monoclinic HgAs₂S₄ (space group C2/m)
functional: r2SCAN+SOC
valence-band spin-splitting energy: 0.00 meV
linear spin-splitting coefficient for holes: 0.00 eV Å
spin splitting of the conduction band: 0.00 meV
conduction-band spin-splitting coefficient α: 0.00 eV Å